r2SCAN+rVV10 predicts that a single Nb adatom at a densely packed step edge of Ag(100) (remark: the adatom is metastable, as it's lower once it enters or rearranges the surface) has a d(Ag)_min at the bottom of the step of 2.82 Å, a Bader net atomic charge at the bottom of the step of 0.68 e and a Hirshfeld spin moment, absolute value, at the step's foot of 3.07 Bohr magnetons.